PBE run on Y2Pt8GaAl (space group Cmmm), on the lattice of Y2Ni8GaAl finished: calculated band gap = 0.00 eV
r2SCAN run on CuAg7O4 (space group R-3m) (remark: doubtful) finished: formation energy = -0.23 eV atom⁻¹